Calculations on monoclinic Sr₃Ce₂NpN₆ [C2/m, No. 12] with r2SCAN meta-GGA yield a net magnetic moment μ of 0.25 μ_B/atom.

With r2SCAN+rVV10, we obtain for monoclinic Na₃CePu₂Se₆ [C2/m, No. 12] a net magnetic moment μ of 0.00 μ_B/atom.

With r2SCAN+rVV10, we obtain for La6RuSb2 [P-62m] a net magnetic moment μ of 0.26 μ_B/atom.

With r2SCAN meta-GGA, we obtain for tetragonal Ta₃Ru₂ [P4/mmm, No. 123] a net magnetic moment μ of 0.13 μ_B/atom.